Calculated properties

formula	system	method	remark	net Ir GPC at 400 °C [atoms/nm²]
thermal ALD of Ir on Ir(111) using Ir(CH2CHCH2)3 and O3	doses: 10 Pa for 2 s then 100 Pa for 10 s, with 5 s purges	a mean-field microkinetic model on optB88-vdW//rev-vdW-DF2 (worse than guessing on published processes)	this model missed its lab check; the precursor already loosens a ligand as it lands; the model has no sink for the precursor's carbon, so any that stays limits growth; saturation is unsure, as dense layers rebuild the surface; unlimited, CVD-like growth from an endless supply of gas, with solid C favoured; the outcome rests on a by-product's vapour pressure, which is very unsure	0.47